With harmonic transition-state theory on optB88-vdW//rev-vdW-DF2, we obtain for Al(CH$_{3}$)* + H* → Al* + CH$_{4}$* on the Ru(10-11) surface (remark: the same calculation in rev-vdW-DF2 missed its lab check on barriers; a lower path, on which other bonds change too, may exist) a 200 °C forward rate constant per site at unit coverages, log10(k/s⁻¹) of -5.6, a 300 °C forward rate constant per site at unit coverages, log10(k/s⁻¹) of -2.3, a 400 °C forward rate constant per site at unit coverages, log10(k/s⁻¹) of 0.0 and a base-10 logarithm of the per-site reverse rate constant in s⁻¹ at 300 °C and unit coverages of 1.5.
Calculations on the loss of one H atom from adsorbed CH$_{2}$C(O)CHCHCHCH to the Rh(111) surface, leaving CH$_{2}$C(O)CHCCHCH* and H* with harmonic transition-state theory on rev-vdW-DF2 (remark: this method missed its lab check on barriers) yield a 200 °C forward rate constant, log10(k/s⁻¹) of 9.4, a 300 °C forward rate constant, log10(k/s⁻¹) of 10.1, a 400 °C forward rate constant, log10(k/s⁻¹) of 10.5 and a base-10 logarithm of the per-site reverse rate constant in s⁻¹ at 300 °C and unit coverages of 8.3.
With harmonic transition-state theory on r2SCAN+rVV10//rev-vdW-DF2, we obtain for CO$_{2}$(ads) → CO(ads) + O(ads) on Mo(110) at an O precoverage of 10.7 nm⁻² (cell cross-section 1.12 nm^2) (remark: the same calculation in rev-vdW-DF2 missed its lab check on clean surfaces' barriers; the layer has a lower arrangement that the search missed) a 200 °C forward rate constant, log10(k/s⁻¹) of 10.2, a 300 °C forward rate constant, log10(k/s⁻¹) of 10.6, a 400 °C forward rate constant, log10(k/s⁻¹) of 11.0 and a base-10 logarithm of the per-site reverse rate constant in s⁻¹ at 300 °C and unit coverages of -6.2.
With harmonic transition-state theory on rev-vdW-DF2, we obtain for H loss from SiH$_{3}$Cl* to give SiH$_{2}$Cl* and H* on the Si-terminated (111) facet of CoSi$_{2}$ already carrying 16.1 Si adatoms per nm² (cell cross-section 1.12 nm^2) (remark: this method missed its lab check on clean surfaces' barriers; DFT didn't follow the whole path) a 200 °C forward rate constant, log10(k/s⁻¹) of 6.3, a 300 °C forward rate constant, log10(k/s⁻¹) of 7.2, a 400 °C forward rate constant, log10(k/s⁻¹) of 7.9, a base-10 logarithm of the per-site reverse rate constant in s⁻¹ at 300 °C and unit coverages of 0.8 and a log10 of the reactive sticking coefficient at 300 °C of -5.4.